formula, case, theory, shortest B_ads–Co_surf bond distance [Å], shortest H_ads–Co_surf bond distance [Å]
B₂H₆ adsorbed on the bare (0001) facet of Co, "coverage 1.19 per nm², reacted: split into B2H5 (on Co) and H (on Co), 2 B-H bonds opened", r²SCAN+rVV10, 2.10, 1.70